Calculated properties

## ScSi₂ [Cmcm]
PBEsol results
softest optical mode frequency at q = 0 (negative if unstable): 161.2 cm⁻¹

## ZrIr₂As₂ [I4/mmm]
MACE-MPA-0 (machine-learned potential) results
remark: doubtful: it relaxed to a cell whose proportions differ from the given one's by over 8%
softest optical mode frequency at q = 0 (negative if unstable): 42.01 cm⁻¹

## Mg₂PtZn₃ [R3̄m]
PET-OMat-S (machine-learned potential) results
softest optical mode frequency at q = 0 (negative if unstable): 63.81 cm⁻¹

## Y2SnS4 [C2/m]
r²SCAN results
softest optical mode frequency at q = 0 (negative if unstable): 24.35 cm⁻¹

## Hg₂Zn₂S₃Se [R3m]
Stillinger-Weber (force field) results
softest optical mode frequency at q = 0 (negative if unstable): 43.72 cm⁻¹

## HgSe [Pnma], -0.75% biaxial strain in the (100) plane
rVV10 results
softest optical mode frequency at q = 0 (negative if unstable): 16.28 cm⁻¹

## In4GaPAs4 [Imm2], -2.4% uniaxial strain along [010]
PBEsol results
softest optical mode frequency at q = 0 (negative if unstable): 41.54 cm⁻¹

## TaVN₂ [Cmc2₁]
PBEsol results
softest optical mode frequency at q = 0 (negative if unstable): 191.4 cm⁻¹

## CsKAgSb [P2₁/m], -1.2% biaxial strain in the (001) plane
HSE06 results
softest optical mode frequency at q = 0 (negative if unstable): 42.51 cm⁻¹

## InGaAsP [P-4m2]
PBEsol results
softest optical mode frequency at q = 0 (negative if unstable): 48.07 cm⁻¹

## SrHgO₂ [P6₃/mmc], on the lattice of CaHgO2
r²SCAN results
softest optical mode frequency at q = 0 (negative if unstable): -50.45 cm⁻¹
ε_∞ (isotropic average): 3.913
polarization-averaged long-wavelength refractive index: 1.978

## LiInS₂ [R3m]
PBEsol results
softest optical mode frequency at q = 0 (negative if unstable): 56.56 cm⁻¹
direction-averaged lattice contribution to the thermal conductivity at 300 K: 9.825 W/mK
lattice contribution to the thermal conductivity normal to the c axis at 300 K: 12.75 W/mK
directionally averaged lattice thermal conductivity at 300 K without isotope scattering: 9.919 W/mK
experimental value: LiInS2 (Pna21): thermal conductivity 0.076 W/(cm K)

## KGaGe [P6₃/mmc]
BEEF-vdW results
remark: doubtful: the smearing may have much effect on the result
softest optical mode frequency at q = 0 (negative if unstable): 16.31 cm⁻¹

## Ba₂Nb₂O₇ [C2/m], at 8 GPa
r²SCAN results
softest optical mode frequency at q = 0 (negative if unstable): -73.54 cm⁻¹

## Lu2O2S [P63/mmc]
PET-OMat-S+D3(BJ) (machine-learned potential) results
softest optical mode frequency at q = 0 (negative if unstable): 56.97 cm⁻¹
direction-averaged lattice contribution to the thermal conductivity at 300 K: 15.08 W/mK
lattice contribution to the thermal conductivity normal to the c axis at 300 K: 17.77 W/mK
lattice thermal conductivity κ_L along c at 300 K: 9.701 W/mK
directionally averaged lattice thermal conductivity at 300 K without isotope scattering: 15.14 W/mK

## AlNbO₄ [F4̄3m]
MACE-MPA-0 (machine-learned potential) results
softest optical mode frequency at q = 0 (negative if unstable): 48.58 cm⁻¹

## ScCa2BiO6 [R3], +3.38% shear strain between [0001] and [11-20]
PBEsol results
softest optical mode frequency at q = 0 (negative if unstable): 168.9 cm⁻¹
ε_∞ (isotropic average): 4.946
polarization-averaged long-wavelength refractive index: 2.224

## Al₂Se₅ [I4/m]
AM05 results
softest optical mode frequency at q = 0 (negative if unstable): 99.99 cm⁻¹
ε_∞ (isotropic average): 9.501
polarization-averaged long-wavelength refractive index: 3.082
Δn (n_e − n_o): -0.749

## Zr₂GaSb₃ [P4̄m2], +1.2% shear strain between [100] and [001]
PBEsol results
softest optical mode frequency at q = 0 (negative if unstable): 86.58 cm⁻¹

## 3R-WS₂ [R3m], +4.5% shear strain between [1-100] and [11-20]
GFN1-xTB (tight binding) results
softest optical mode frequency at q = 0 (negative if unstable): 303.4 cm⁻¹

## LiZn₂AlSe₄ [I4̄2m]
HISS results
softest optical mode frequency at q = 0 (negative if unstable): 81.93 cm⁻¹

## Zr₂SSeTe₂ [P3m1], +1% uniaxial strain along [11-20]
rVV10 results
softest optical mode frequency at q = 0 (negative if unstable): 23.67 cm⁻¹

## Ti₄Si₃GeSe₄ [I4̄2m]
PBEsol results
remark: doubtful: differences from other cells or methods may come from unequal k-meshes, smearings or other settings
softest optical mode frequency at q = 0 (negative if unstable): 133.1 cm⁻¹

## NbZr2 [P6/mmm], on the lattice of HfZr2
SevenNet-0 (machine-learned potential) results
softest optical mode frequency at q = 0 (negative if unstable): -71.52 cm⁻¹